With r2SCAN+rVV10, we obtain for orthorhombic Cu2TlKBr4 (space group No. 23) a volume of 29.0 A^3/atom.